Simulation summary

low-density amorphous InGaZnO4 (5.53 g/cm³), 10 O atoms (those within 4 Å of the defect) at an O vacancy (charge 0; the missing O was bonded to 1 In, 1 Ga and 1 Zn; nearest metals Ga at 1.6 Å, In at 1.8 Å, Zn at 1.9 Å, Zn at 3.1 Å and Zn at 3.1 Å) | r2SCAN meta-GGA (remark: not checked against measurements; a learned potential made the glass; includes a lasting rearrangement of the glass) | mean initial-state chemical shift in O 1s binding energy with respect to the same sites in the defect-free host: -0.20 eV
a-In–Ga–Zn–O with cation ratio In:Ga:Zn = 2:1:1, 11 O atoms (those within 4 Å of the defect) at interstitial H (charge -1; as H on metal; nearest metals Ga at 1.8 Å, In at 2.1 Å, Zn at 2.6 Å, Zn at 2.7 Å and In at 3.0 Å) | r2SCAN meta-GGA (remark: not checked against measurements; a learned potential made the glass; usually not the lowest form at this charge; without the cell's charged background, about 0.2 eV higher per unit of positive charge) | mean initial-state chemical shift in O 1s binding energy with respect to the same sites in the defect-free host: -0.12 eV